Simulation summary

The band of the rock of CH3 bonded to C (the highest in wavenumber of 3 such; one mode per cell) at the reacting site after the step O-HfCl3* + iPrOH → O-HfCl2(OiPr)* + HCl (earlier: HfCl4 binds at O-H and loses Cl as HCl) on (101)-oriented alpha-cristobalite SiO2 with 4.9 Q3 Si-OH surface sites per nm² (1.6 nm² supercell) was studied in PBEsol (remark: not checked against measurements; another conformer than in r2SCAN+rVV10; the product may have lower forms), where its absolute IR intensity A per cell (E-field perpendicular to the surface) equals 9.6 km/mol.